{"compound": "diffusion of the substitutional Co–V_Rh complex along the [1-10]-axis Σ3 (111) symmetric tilt grain boundary of RhAl (CsCl type)", "method": "PBEsol", "remark": "not checked against measurements", "segregation energy relative to the same defect in bulk RhAl (negative = favourable) [eV]": -0.21}